DFT results

hexagonal pentaniobium trisilicide by WC => density of electronic states g(E) within roughly 0.4 eV on either side of the Fermi level 0.719 states/eV per atom
InCuCoSc (F$\bar{4}$3m), neutral indium on the copper site, supercell of 32 atoms by PBEsol => density of electronic states g(E) within roughly 0.4 eV on either side of the Fermi level 0.746 states/eV per atom, near-E$_{F}$ spin polarization -7.06 %, maximum spin magnetic moment on a single atom 0.420 Bohr magnetons
MoTaN (P4/nmm), molybdenum-site cadmium, 1-in-8 replacement by r²SCAN => density of electronic states g(E) within roughly 0.4 eV on either side of the Fermi level 0.347 states/eV per atom
Cu$_{4}$PdNb (F$\bar{4}$3m) by SOGGA => density of electronic states g(E) within roughly 0.4 eV on either side of the Fermi level 0.533 states/eV per atom
Cu$_{2}$Mn$_{2}$N (P4/mmm) by optB86b-vdW => density of electronic states g(E) within roughly 0.4 eV on either side of the Fermi level 0.670 states/eV per atom, near-E$_{F}$ spin polarization -39.08 %, maximum spin magnetic moment on a single atom 3.715 Bohr magnetons
AuPd$_{2}$Mn (P4/mmm) by PBEsol => density of electronic states g(E) within roughly 0.4 eV on either side of the Fermi level 0.484 states/eV per atom, near-E$_{F}$ spin polarization 18.23 %, maximum spin magnetic moment on a single atom 3.985 Bohr magnetons
Rh$_{6}$SrAs$_{4}$ (P$\bar{6}$m2), arsenic-site antimony (9-fold site), 1-in-12 replacement by HSE03 => density of electronic states g(E) within roughly 0.4 eV on either side of the Fermi level 0.388 states/eV per atom
Cr$_{4}$NbHf (F$\bar{4}$3m) by vdW-DF2 => density of electronic states g(E) within roughly 0.4 eV on either side of the Fermi level 0.910 states/eV per atom
Pd$_{6}$MnHf (P6$_{3}$/mmc) by WC => density of electronic states g(E) within roughly 0.4 eV on either side of the Fermi level 0.658 states/eV per atom, near-E$_{F}$ spin polarization 11.93 %, maximum spin magnetic moment on a single atom 3.790 Bohr magnetons
AlFeCo$_{2}$ (Fm$\bar{3}$m), aluminum-site germanium, 1-in-8 replacement by HSE06 (remark: doubtful) => density of electronic states g(E) within roughly 0.4 eV on either side of the Fermi level 0.306 states/eV per atom, near-E$_{F}$ spin polarization -13.23 %
Ga$_{4}$CoCa (P2$_{1}$/m), cobalt-site aluminum, 1-in-4 replacement by HISS => density of electronic states g(E) within roughly 0.4 eV on either side of the Fermi level 0.285 states/eV per atom
gamma-TiCu (P4/nmm), Ta substituting for Ti, 1 in 16 by r2SCAN+rVV10 => density of electronic states g(E) within roughly 0.4 eV on either side of the Fermi level 0.537 states/eV per atom
NiMgSi$_{3}$ (I4mm) by revTPSS => density of electronic states g(E) within roughly 0.4 eV on either side of the Fermi level 0.349 states/eV per atom
AlZr$_{3}$C$_{2}$ MAX phase (P6$_{3}$/mmc), carbon-site chlorine, 1-in-12 replacement by LDA => density of electronic states g(E) within roughly 0.4 eV on either side of the Fermi level 0.355 states/eV per atom
Ta5TiC5Si (Cm), O substituting for C (site 4 of 5), 6.67% O by r²SCAN => density of electronic states g(E) within roughly 0.4 eV on either side of the Fermi level 0.350 states/eV per atom
Ti$_{3}$C$_{2}$O (C2/m) by BEEF-vdW => density of electronic states g(E) within roughly 0.4 eV on either side of the Fermi level 0.352 states/eV per atom
Ga$_{4}$Ba (I4/mmm), barium-site lanthanum, 1-in-5 replacement by r2SCAN-L => density of electronic states g(E) within roughly 0.4 eV on either side of the Fermi level 0.260 states/eV per atom
Au (R-3m), neutral Au vacancy, 27-atom cell by HSE06+D3(BJ) (remark: doubtful) => density of electronic states g(E) within roughly 0.4 eV on either side of the Fermi level 0.208 states/eV per atom
In$_{8}$Te$_{3}$Se$_{2}$S$_{3}$ (Cm), neutral selenium vacancy (site 1 of 2), supercell of 48 atoms by HSE06 => density of electronic states g(E) within roughly 0.4 eV on either side of the Fermi level 0.251 states/eV per atom
Ti$_{2}$NbSr$_{3}$O$_{9}$ (Cmmm), neutral oxygen vacancy (site 4 of 4), supercell of 30 atoms by BLYP => density of electronic states g(E) within roughly 0.4 eV on either side of the Fermi level 0.290 states/eV per atom
Ti$_{2}$SiGe$_{3}$ (C2) by r²SCAN => density of electronic states g(E) within roughly 0.4 eV on either side of the Fermi level 0.340 states/eV per atom, enthalpy of mixing ΔH$_{mix}$ from the Fddd end members TiSi$_{2}$ and TiGe$_{2}$ 18.10 meV atom⁻¹
Zn$_{7}$Au$_{4}$Ca$_{3}$ (P$\bar{1}$), neutral zinc vacancy (next to 4 Au, 4 Ca and 3 Zn), supercell of 28 atoms by rev-vdW-DF2 => density of electronic states g(E) within roughly 0.4 eV on either side of the Fermi level 0.410 states/eV per atom
chromium nitride (I4/mmm), chromium-site titanium, 1-in-16 replacement by PBEsol (remark: doubtful: the moment doesn't fit the electron count, so bands are partly filled on this k-mesh) => density of electronic states g(E) within roughly 0.4 eV on either side of the Fermi level 0.418 states/eV per atom, near-E$_{F}$ spin polarization 0.71 %, cell spin magnetic moment 2.995 Bohr magnetons, maximum spin magnetic moment on a single atom 2.107 Bohr magnetons
Ru$_{4}$CuNi$_{2}$Pt (P4mm) by PBEsol => density of electronic states g(E) within roughly 0.4 eV on either side of the Fermi level 1.293 states/eV per atom